When the Y-Y pair (Y_{Al}–Y_{Al}) in alpha-alumina (charge -1, spin 1/2, about C1 symmetry, nucleus: Y with 7 O at 2.08 to 3.05 Å, part of the defect and with the most spin) is calculated with HSE (remark: hardly checked against measurements for such a metal; the orbital term is left out, and may be large; the isotropic part lacks core polarization), the smallest-magnitude principal component of A(⁸⁹Y) is -71.5 MHz, the intermediate-magnitude principal value of the ⁸⁹Y hyperfine tensor is -79.0 MHz and the ⁸⁹Y principal hyperfine coupling constant (largest in magnitude) is -97.4 MHz.
We ran HSE on Al on Y's site next to a vacancy of O in cubic Y2O3 (Ia-3) (charge -1, spin 1/2, on the Y site with 6 O at a mean 2.28 Å, about C1 symmetry, nucleus: Y with 5 O at 2.15 to 2.37 Å, 3.62 Å from the atom with the most spin) (remark: hardly checked against measurements for such a metal; the orbital term is left out, and may be large; the isotropic part lacks core polarization) and found that its smallest-magnitude principal component of A(⁸⁹Y) is -22.7 MHz, its intermediate-magnitude principal value of the ⁸⁹Y hyperfine tensor is -23.5 MHz and its ⁸⁹Y principal hyperfine coupling constant (largest in magnitude) is -32.1 MHz.